Computed values

| Compound | Space group | Case | Method | Remark | Result |
|---|---|---|---|---|---|
| Ga5AlN6 | Pm | point defect Va_{Ga}× (site 5 of 5), 24-atom simulation cell | r²SCAN | - | mean outward shift of the defect site's first shell of neighbours 0.188 Å; largest shift of a host atom 0.226 Å |
| Au4In4Bi3Sb | Cm | point defect Va_{Au}× (next to 4 Bi, 3 In and 1 Sb), 36-atom simulation cell | GGA-PBEsol | - | mean outward shift of the defect site's first shell of neighbours -0.140 Å; largest shift of a host atom 0.234 Å |
| SrY4In5 | P4/mmm | (110)-oriented surface, 8.0 Å thick film | HISS | - | calculated band gap 0.00 eV |
| Cu5Sn | F-43m | point defect Zn_{Sn}, site fraction 1/4 | PET-OMAD-S (machine-learned potential) | - | substitution energy 0.26 eV |
| B2 VRu | - | (110)-oriented surface, 16.8 Å thick film | HSE | - | work function 4.62 eV |
| ScNi2Pt2Au | Imm2 | - | GGA-PBEsol | - | volume 14.7 Å³ per atom |
| CaPd2InGa | P4/nmm | - | PET-OMat-S (machine-learned potential) | - | volume 21.0 Å³ per atom |
| Mg2CdZn4O7 | Cm | point defect Va_{Mg}× (site 1 of 2), 28-atom simulation cell | HSE | doubtful: the cell, or its vacuum, may be too small for this result | calculated widest gap near the Fermi level 0.837 eV |
| Sr3Sn2O7 | Cmcm | Br substituting for O (site 1 of 4), 1 in 28 | r²SCAN+rVV10 | - | calculated widest gap near the Fermi level 2.556 eV; calculated gap between filled and empty levels 0.000 eV |
| SrSiAs2 | I-42d | - | PET-OMAD-S (machine-learned potential) | - | shear modulus (Hill average) 13.34 GPa; Young's modulus (Hill average) 36.44 GPa; elastic constant C11 110.4 GPa; elastic constant C12 45.84 GPa; elastic constant C13 30.55 GPa; elastic constant C33 39.55 GPa |
| Au4Cu2Zn3 | C2/m | (010) surface, 7.6 Å film | r²SCAN | - | work function 4.57 eV |
| Hf2ZrV2Se10 | C2/m | - | rVV10 | - | lowest optical phonon at the zone centre (negative if imaginary) 37.99 cm⁻¹ |